r2SCAN predicts that NiAuSn in I4/mmm (+1.5% uniaxial strain along [100]) has a calculated band gap of 0.00 eV.
LDA predicts that Ti4Zr in I4/m has a calculated band gap of 0.00 eV.
HSE06 gives AgCu2AlS4 in I-42m a calculated band gap of 0.00 eV.
DD-r2SCANH predicts that K2AlTlTe4 in I-42m has a calculated band gap of 1.59 eV.
DD-r2SCANH gives SrAuO2 in C2/m a calculated band gap of 3.27 eV.
HSEsol predicts that Zr3In2Si in P4/mmm has a calculated band gap of 0.00 eV.
r2SCAN-L predicts that WRuRhPt in Pmmm (on the lattice of NbRuRhPt) has a calculated band gap of 0.00 eV.
HSE06 gives BaAgP in Cmcm a calculated band gap of 0.76 eV.
GFN1-xTB (tight binding) gives B2PAs in P-4m2 (+4.5% shear strain between [100] and [001]) a calculated band gap of 1.40 eV.
LDA predicts that MgCd2Hg2Se5 in Imm2 has a calculated band gap of 0.00 eV.
HSE06 predicts that Ag2B2TeSe3 in C2 has a calculated band gap of 2.18 eV.
r2SCAN+D4 predicts that In4SSe3Te2 in R3m has a calculated band gap of 0.00 eV.